When La4Ga2SbP (No. 38) is calculated with SCAN, the atomic volume is 31 A^3/atom.